[optB88-vdW//r²SCAN+rVV10] clean (111) surface of copper, reaction Ru(tmm)(CO)3 → Ru(tmm)(CO)2* + CO* (Ru(tmm)(CO)3 = tricarbonyl(trimethylenemethane)ruthenium) at a full inhibitor layer of isopropanol (bound by iPrOH → C3H7O* + ½ H2; 3.4 per nm²), less one molecule per cell,, 1.48 nm² of surface per supercell (remark: not checked against measurements; the inhibitors move aside, over an unknown barrier): reaction energy (from the separated reactants to the adsorbed products) = -0.49 eV
[ωB97M-V//r²SCAN+rVV10] amorphous HfO2 with 6.7 OH per nm², reaction [C8H17O3P]* + HfCl4 → Cl* + [C8H17O3P]HfCl3* at a full inhibitor layer of octylphosphonic acid (bound by OctPO3H2 + OH* → PC8H17O3* + H* + H2O; 5.0 per nm²), 1.19 nm² cell (remark: not checked against measurements; one patch of a glass that a learned potential made; the reference layer relaxed to a lower form): reaction energy (from the separated reactants to the adsorbed products) = 0.10 eV